DFT results

| Crystal | Case | Method | Remark | In 1s binding energy shift in the initial-state approximation, relative to the In mean in the pristine film [eV] | Initial-state ΔBE(In 1s) vs. the same atom without the defect [eV] |
|---|---|---|---|---|---|
| amorphous indium-gallium oxide (2:1 In:Ga) | In atom (bonded to 5 O; 3.89 Å from the defect) at an O vacancy (charge +2; the missing O was bonded to 2 In and 1 Ga; nearest metals Ga at 2.0 Å, In at 2.2 Å, In at 2.6 Å, In at 3.0 Å and Ga at 3.4 Å) | r²SCAN | not checked against measurements; a learned potential made the glass; without the cell's charged background, about 0.2 eV higher per unit of positive charge; with the core hole its sign may differ | -0.19 | 0.08 |
| amorphous indium-zinc oxide (5:1 In:Zn) | In atom (neighbours O at 2.11, 2.11, 2.17 and 2.22 Å; H at 1.77 Å; nearest metal Zn at 3.18 Å; 1.77 Å from the defect) at an O vacancy holding one H (charge -1; as H on metal; the missing O was bonded to 3 In; nearest metals In at 1.9 Å, In at 2.0 Å, In at 3.4 Å, In at 3.5 Å and Zn at 3.5 Å) | r²SCAN | not checked against measurements; a learned potential made the glass; it may ionize in a larger cell; metals trap two of the electrons, and in HSE06 such forms are almost never as stable as charge +1; without the cell's charged background, about 0.2 eV higher per unit of positive charge; with the core hole its sign may differ | 0.34 | 0.25 |
| non-crystalline In–Ga–Zn oxide with [In]:[Ga]:[Zn] = 10:1:1 | In atom (neighbours O at 2.09, 2.10, 2.14, 2.17 and 2.49 Å; nearest metal Zn at 3.22 Å; 1.8 Å from the defect) at an O vacancy (charge +2; the missing O was bonded to 3 In; nearest metals In at 1.8 Å, In at 2.4 Å, In at 2.5 Å, In at 3.2 Å and In at 3.3 Å) | r²SCAN | not checked against measurements; a learned potential made the glass; without the cell's charged background, about 0.2 eV higher per unit of positive charge; with the core hole its sign may differ | 0.74 | 0.56 |
| amorphous In-Ga oxide (In:Ga = 3:1) | In atom (bonded to 7 O; to 6 O without the defect; 2.82 Å from the defect) at interstitial H (charge -1; as a hydroxyl; nearest metals In at 2.5 Å, In at 2.5 Å, In at 2.6 Å, In at 2.8 Å and In at 3.2 Å) | r²SCAN | not checked against measurements; a learned potential made the glass; metals trap two of the electrons, and in HSE06 such forms are almost never as stable as charge +1; includes a lasting rearrangement of the glass; without the cell's charged background, about 0.2 eV higher per unit of positive charge; with the core hole its sign may differ | -0.13 | 0.01 |